{"formula": "monoclinic BiS3Sc", "sg": "P21/m", "xc": "GGA-PBEsol", "enthalpy of formation [eV per atom]": -1.17}